Compound	Space group	System	Theory	Remark	Specific surface energy [J/m²]
ordered In0.8Ga0.2P0.8Sb0.2 (1 0 0) surface	Imm2, no. 44	8.4 Å film	DFT-LDA	doubtful: it includes the strain energy of another functional's geometry	0.68
Cu8P (1 0 0) surface	I4/mmm, no. 139	11.3 Å film	GGA-PBEsol	-	1.71
CaRhSn2 (0 0 1) surface	Cmcm, no. 63	14.9 Å film	MACE-MPA-0 (machine-learned potential)	-	0.81
Ag2Cu3Al	P2/m	(110) surface, 9.4 Å film	MACE-MPA-0 (machine-learned potential)	-	0.99
La3PdSn3Ge2 (10-10) surface	P-62m, no. 189	13.2 Å film	BEEF-vdW	doubtful: it includes the strain energy of another functional's geometry	0.68
BaIrAlO6 (11-20) surface	P312, no. 149	5.1 Å film	HSEsol	doubtful: it includes the strain energy of another functional's geometry	0.56
AgIn5 (0 1 0) surface	Cmmm, no. 65	13.1 Å film	r2SCAN+D3(BJ)	-	0.52
CoAgAl2 (1 0 0) surface	I-4m2, no. 119	11.0 Å film	vdW-DF-cx	doubtful: it includes the strain energy of another functional's geometry	1.85
Rb2PdF6	Fm-3m	(111) surface, 14.8 Å film	PET-MAD-S 1.6 (machine-learned potential)	-	0.14
Zr2FeSi2 (1 0 0) surface	P4/mbm, no. 127	9.2 Å film	r²SCAN	-	2.19
LaPtGe3 (1 0 0) surface	P2/m, no. 10	12.7 Å film	OFR2	doubtful: it includes the strain energy of another functional's geometry	1.12
Ta5Rh (0 1 0) surface	Cmmm, no. 65	20.3 Å film	r²SCAN	-	2.98
RaGaAs	P3m1	(11-20) surface, 10.9 Å film	HISS	doubtful: it includes the strain energy of another functional's geometry	0.38
TiRuRhIn (1 1 0) surface	F-43m, no. 216	8.8 Å film	GGA-PBEsol	-	2.07
Sr2Ag2PBi (11-20) surface	P3m1, no. 156	9.3 Å film	PET-OMAD-S (machine-learned potential)	-	0.56
Sc2ZnGa (1 1 0) surface	Fm-3m, no. 225	7.0 Å film	HSE	doubtful: it includes the strain energy of another functional's geometry	1.39
GaAlBAs3	Imm2	(100) surface, 5.6 Å film	HSE	doubtful: it includes the strain energy of another functional's geometry	0.83
Pd5Se (1 0 0) surface	C2/m, no. 12	11.5 Å film	OFR2	doubtful: it includes the strain energy of another functional's geometry	1.19
MgCuAs (11-20) surface	P63mc, no. 186	8.2 Å film	PBEsol+U	doubtful: it includes the strain energy of another functional's geometry	0.91
Pd5Sn (1 0 0) surface	C2/m, no. 12	4.1 Å film	HSE	doubtful: it includes the strain energy of another functional's geometry	1.48
W6Fe7 μ phase (10-11) surface	-	8.0 Å film	GGA-PBEsol	-	3.78
Cu3Sn (11-20) surface	P63/mmc, no. 194	13.7 Å film	PET-OMat-S (machine-learned potential)	-	0.97
Nb5Te4 (1 0 1) surface	I4/m, no. 87	6.8 Å film	SOGGA	doubtful: it includes the strain energy of another functional's geometry	1.30
NaPdTl2F6 (1 0 0) surface	I4/mmm, no. 139	8.9 Å film	PET-MAD-S 1.6 (machine-learned potential)	-	0.42